Simulation summary

Within SevenNet-0+D3(BJ) (machine-learned potential), a 2D slab of rhombohedral GaAlO₃ [R3m, #160] (1-layer) is found to have a cleaving energy of 0.80 J m⁻².
Within r2SCAN+D3(BJ), a 2D slab of monoclinic InSbSe₃ [C2/m, #12] (1-layer) is found to have a cleaving energy of 0.32 J m⁻².
A sheet of GeBi2Se2Te2 [R3m] (2 layers) was studied in LDA, where its cleaving energy equals 0.31 J m⁻².
Within PBE+D3(BJ), a 2D slab of hexagonal hafnium(IV) selenide [P6₃/mmc, #194] (3 monolayers) is found to have a cleaving energy of 0.43 J m⁻².
Within PBE+D3(BJ), a sheet of WMoSe4 [C2/m] (2 layers) is found to have a cleaving energy of 0.58 J m⁻².
Within PBE+D3(BJ), a 2D slab of orthorhombic SrZrTe₆ [Amm2, #38] (2 monolayers) (remark: doubtful) is found to have a cleaving energy of 0.56 J m⁻².
Within PBE+D3(BJ), a sheet of Hg2PBr [R3m] (1 layer) is found to have a cleaving energy of 0.31 J m⁻².
Within rev-vdW-DF2, a sheet of alpha-SnO [P4/nmm] (4 layers) is found to have a cleaving energy of 0.42 J m⁻².
Within rev-vdW-DF2, a 2D slab of alpha-germanium(II) sulfide (1-layer) (remark: doubtful) is found to have a cleaving energy of 0.49 J m⁻².
A 2D slab of 4H-tin(IV) sulfide [P6₃mc, #186] (2 monolayers) was studied in PET-MAD-S 1.6+D3(BJ) (machine-learned potential), where its cleaving energy equals 0.31 J m⁻².
Within PBE+D3(BJ), a 2D slab of monoclinic ordered Hf₀.₅Zr₀.₅S₂ [C2/m, #12] (3 monolayers) is found to have a cleaving energy of 0.42 J m⁻².
Within rev-vdW-DF2, a sheet of GeTe [Ibam] (2 layers) is found to have a cleaving energy of 0.20 J m⁻².